Simulation summary

- ZnGeTe5 (I-4, no. 82): r2SCAN, of the electrons alone, at long wavelengths birefringence Δn 0.659, n 3.820
- Cu3AuB4Se8 (P-4): r2SCAN, of the electrons alone, at long wavelengths birefringence Δn 0.071, n 3.059
- NaPa3O8 (C2/m): r2SCAN, of the electrons alone, at long wavelengths birefringence Δn 0.123, n 2.290
- GeS (Cmcm): r2SCAN, of the electrons alone, at long wavelengths birefringence Δn 1.858, n 4.380 [measured: GeS (Pnma): refractive index 3.5 (single crystal, 298 K, zero-frequency limit, electronic part only)]
- lead(II) selenide (Cmcm, no. 63): r2SCAN, of the electrons alone birefringence Δn 0.912, n 3.896 [measured: PbSe (Fm-3m): refractive index 4.6 (at 3000 nm)]
- Ba2ZrSe4 (P4_2/ncm, no. 138): r2SCAN, of the electrons alone, at long wavelengths birefringence Δn 0.233, n 2.726
- LiAuS2 (P4_2/mmc, no. 131): r2SCAN, of the electrons alone, at long wavelengths birefringence Δn 0.268, n 2.779
- KTa(BO3)2 (R-3): HSE06, of the electrons alone, at long wavelengths birefringence Δn 0.237, n 1.721